Simulation summary

ordered Cd₀.₅Zn₀.₅O (P3m1)
functional: GGA-PBEsol
remark: doubtful: it includes the strain energy of another functional's geometry
energy relative to the Pmc21 structure: 36.23 meV/atom